According to r2SCAN with HSE06 band edges, a crystalline TiVN2 gate electrode on HfSiO4, with 4.5 O/nm² at the interface (remark: a learned potential made the glass; doubtful) has a p-SBH of 2.835 eV.